First-principles data

r2SCAN gives La at the Σ9 (221)[1-10] symmetric tilt grain boundary in bcc Mo (substituting on the most open Mo site, one solute atom per 0.89 nm²) (remark: this method missed its lab check) a segregation energy from a substitutional site in bulk Mo (negative if bound) of -3.40 eV. RPBE+D4 gives Co at the coincidence interface between Mo(110) and bilayer graphene (area per solute 1.12 nm², commensurate at 16:22 surface cells, twist angle of 6.2°, in-plane strains of -0.1% and -2.6% in the graphene) (remark: not checked against measurements; an idealized interface, with no sites tried inside the graphene; its dispersion energy is unsure; its electronic state is unsure) a segregation energy from a substitutional site in bulk Mo (negative if bound) (most stable site) of -0.53 eV. r2SCAN gives Ga at the coincidence boundary between Mo (110) and TiN (001) (most stable interstitial site, one solute atom per 0.84 nm², matched at 12:10 surface cells, rotated by 26.2°, TiN strained by -1.9% and -4.1%) (remark: not checked against measurements; an idealized interface, with no sites tried inside the TiN) a segregation energy from a substitutional site in bulk Mo (negative if bound) of -0.60 eV. PBEsol gives zirconium at the coincidence-lattice interface of molybdenum (110) with the (0001) face of β-phase Si₃N₄ (one solute per 1.05 nm² of interface, lattice-matched at 15:2 surface cells with a 19.5° twist, mismatch strain of 3.6% and 1.5% taken up by Si₃N₄) (remark: not checked against measurements; an idealized interface, with no sites tried inside the Si3N4) a segregation energy from a substitutional site in bulk Mo (negative if bound) (most stable site) of -1.57 eV.